First-principles data

Task: estimate the ωB97M-V/SMD//B3LYP-D4 result for the combined attack of H3PO4(aq) and H3O⁺(aq) that cleaves the Si–N bond in silicon nitride modeled as the cluster Si(NHSiH3)3-NH2 (microsolvated by 3 additional H2O, c(preassociated etchant) = 1 mol/L, associative path) (remark: this method missed its lab check).
Answer: ΔE_el(separated reactants → product complex) -164.1 kJ mol⁻¹

Task: estimate the ωB97M-V/SMD//B3LYP-D4 result for HF-induced Si–Si bond scission in the silicon model cluster SiF3–Si(OH)3 in the aqueous phase (associative attack at 1 molar etchant, with 3 more water molecules included explicitly) (remark: this method missed its lab check).
Answer: ΔE_el(separated reactants → product complex) -199.4 kJ mol⁻¹

Task: estimate the ωB97M-V/SMD//B3LYP-D4 result for aqueous cleavage of the Ge-O bond in Ge(GeH3)2(OH)-OGeH3 (cluster model of germanium's native oxide) by H3PO4 (associative attack at 1 molar etchant, with 3 more water molecules included explicitly) (remark: this method missed its lab check).
Answer: ΔE_el(separated reactants → product complex) -72.4 kJ mol⁻¹

Q: What does ωB97M-V/SMD//B3LYP-D4 give for Si–O bond cleavage in Si(OSiH3)(OH)2-OSiH3 (SiO2 cluster model) by HF with H3PO4 in aqueous solution (microsolvated by 3 additional H2O, c(preassociated etchant) = 1 mol/L, associative path) (remark: this method missed its lab check)?
A: The ΔE_el(separated reactants → product complex) is -55.7 kJ mol⁻¹.

Task: estimate the ωB97M-V/SMD//B3LYP-D4 result for the aqueous cleavage of the Si-Si bond of Si(OH)F-Si on an edge of a ten-atom cage cut from silicon and capped with H, as on a (100) face (a cluster model of silicon) by HF2⁻ with NH4⁺ (3 further explicit waters, etchant at 1 mol/L, its parts already together, associative path) (remark: this method missed its lab check).
Answer: ΔE_el(separated reactants → product complex) -178.2 kJ mol⁻¹

Q: What does ωB97M-V/SMD//B3LYP-D4 give for the reaction in water of the NH2O⁻ anion with the silicon nitride model compound Si(NH2)3-N(SiH3)2 to break the Si–N bond (associative attack at 1 molar etchant, with 3 more water molecules included explicitly) (remark: this method missed its lab check)?
A: The ΔE_el(separated reactants → product complex) is -79.1 kJ mol⁻¹.

Q: What does ωB97M-V/SMD//B3LYP-D4 give for the cleavage of the Si–O bond by aqueous OH⁻ in the SiF3-OSi(OH)3 cluster model of SiO2 (1 additional explicit water molecule(s), etchant 1 mol/L, associative pathway) (remark: this method missed its lab check; with so few waters the separated reactants lie too high, so the etchant seems too reactive)?
A: The ΔE_el(separated reactants → product complex) is -180.6 kJ mol⁻¹.

Task: estimate the ωB97M-V/SMD//B3LYP-D4 result for the reaction of H3PO4 with AlCl2(H2O)–PH2 (model compound for AlP) that cleaves the Al–P linkage in aqueous solution (1 M etchant, 3 more waters treated explicitly, bond from the metal to the incoming group forms first) (remark: this method missed its lab check; includes the metal's uptake of water; the metal may hold too few waters).
Answer: ΔE_el(separated reactants → product complex) -185.6 kJ mol⁻¹

Task: estimate the ωB97M-V/SMD//B3LYP-D4 result for the wet-etch step in which aqueous H3PO4 breaks the Sn-O bond of Sn(OH)3-OZn(OH)(H2O)2 (cluster model of an IGZO- or ITO-type oxide of In, Ga, Zn or Sn) (1 M etchant, 3 more waters treated explicitly, bond from the metal to the incoming group forms first) (remark: this method missed its lab check; includes the metal's uptake of water; the metal may hold too few waters; forms with a further bridge, which can be much lower, were left out).
Answer: ΔE_el(separated reactants → product complex) -228.0 kJ mol⁻¹

Q: What does ωB97M-V/SMD//B3LYP-D4 give for the aqueous cleavage of the Si-O bond of SiF3-OGe(OH)3 (a cluster model of SiGe's oxide) by water (helped by H3PO4) (3 further explicit waters, etchant at 1 mol/L, associative path) (remark: this method missed its lab check)?
A: The ΔE_el(separated reactants → product complex) is -46.4 kJ mol⁻¹.

Q: What does ωB97M-V/SMD//B3LYP-D4 give for the aqueous-phase reaction of OH⁻ with Si(SiH3)2(OH)-SiH3 (Si cluster model) that breaks the Si-Si bond (associative attack at 1 molar etchant, with 4 more water molecules included explicitly) (remark: this method missed its lab check)?
A: The ΔE_el(separated reactants → product complex) is -157.2 kJ mol⁻¹.

Q: What does ωB97M-V/SMD//B3LYP-D4 give for the aqueous-phase water attack that breaks the Si-O bond of the Si oxynitride model cluster Si(OH)3-OSi(NH2)3 (associative pathway in pure water, 3 extra explicit H2O) (remark: this method missed its lab check)?
A: The ΔE_el(separated reactants → product complex) is -42.6 kJ mol⁻¹.